[optB86b-vdW] Sc6YN7 [R-3m, rhombohedral] (remark: doubtful: it includes the strain energy of another functional's geometry): E_f = -2.11 eV/atom
[LDA] Bi6TeSe5 [P3m1, trigonal] (remark: doubtful: it includes the strain energy of another functional's geometry): E_f = -0.31 eV/atom
[LAK] NaBiTi2O6 [P4mm, tetragonal] (remark: doubtful: it includes the strain energy of another functional's geometry): E_f = -2.71 eV/atom
[PBE] Ca2CuO2Cl2 [I4/mmm, tetragonal]: E_f = -2.17 eV/atom
[LDA] WHfTe4 [P3m1, trigonal] (remark: doubtful: it includes the strain energy of another functional's geometry): E_f = -0.30 eV/atom
[revPBE+D3(BJ)] RbBr [P63/mmc, hexagonal]: E_f = -1.95 eV/atom; vs experimental value: RbBr (Fm-3m): formation enthalpy -395 kJ/mol (298 K)
[PBEsol] CoPd2Au2Cu [Pm, monoclinic] (remark: doubtful: it includes the strain energy of another functional's geometry): E_f = 0.11 eV/atom
[PET-OMAD-S (machine-learned potential)] NbIr [Pmma, orthorhombic]: E_f = -0.51 eV/atom
[SevenNet-0 (machine-learned potential)] ordered SrHf0.5Ti0.5O3 [P4/mmm, tetragonal]: E_f = -3.28 eV/atom
[PET-OMat-S (machine-learned potential)] ordered In0.75Al0.25P0.5As0.5 [R3m, rhombohedral]: E_f = -0.28 eV/atom
[r2SCAN] Ag4CuAuIn2 [Pmm2]: E_f = -0.05 eV/atom
[rVV10] GeBiSb3S7 [P3m1, trigonal]: E_f = -0.39 eV/atom